## UO (uranium monoxide) (Fm-3m)
DFT (PBE) results
formation energy per atom: -2.22 eV per atom